Calculated properties

a freestanding (001)-oriented antipolar Pbca HfO$_{2}$ thin film with a thickness of 6 cation layers (Miller indices referred to a 10.0 × 5.2 × 5.0 Å cell, under +3% biaxial strain, clean surfaces) was studied in one-shot HSE06 on r2SCAN+rVV10 orbitals and geometries (remark: not checked against measurements; it may have no barrier to the lower form; only metastable), where its specific surface energy (mean of both faces, relative to the equally strained crystal) equals 1.5 J m⁻² and its ΔE vs. unstrained bulk m-phase (P21/c) equals 585.6 meV per cation.
A gain peak (mostly the symmetric N-H stretch of weakly hydrogen-bonded NH2 bonded to Hf and Si) in the infrared difference spectrum (after less before, reacting groups only, field normal to the surface, 20 cm-1 line width) of the step N-H* + HfCl4 → N-HfCl3* + HCl on alpha-cristobalite SiO$_{2}$ (101) surface carrying 4.9 × 10¹⁴ NH$_{2}$/cm² (in-plane cell area of 1.6 nm²) was studied in r2SCAN+rVV10 (remark: not checked against measurements; one of several forms of this termination; the product may have lower forms), where its IR intensity gain per cell, expressed as a single line of equal peak height equals 1.1 km/mol.